{"compound": "iron (Fe)", "space_group": "Im3̄m, no. 229", "system": "brittle cleavage along a (100) sheet of Si solutes occupying Fe lattice sites, 1 Si per 4 primitive in-plane unit cells (planar density 3.22 × 10¹⁴ cm⁻²), electrically neutral cell, fracture plane between layers initially 1.39 Å apart", "method": "RPBE on rescaled PBEsol geometries", "remark": "not checked against measurements", "change in the rigid work of separation per Si atom (from the pure crystal's) [eV]": -0.34, "peak traction (in rigid separation, estimated at PBEsol's peak opening) [GPa]": 29.6, "relative change in the peak traction (from the pure crystal's, estimated at PBEsol's peak opening) [%]": -2.0}